DFT results

[RPBE on r²SCAN geometries] ScAl (space group Pm-3m, #221), Pd diffusion by exchange with a vacancy, occupying the Sc lattice site, associated with a missing Sc atom (remark: not checked against measurements; the whole cell distorts, so it may depend on the cell's size; an upper bound; activation energies built on it missed their lab check): migration barrier (in all three dimensions) = 1.43 eV, top of the highest hop in which the guest moves (above the lowest guest-vacancy pair) = 1.34 eV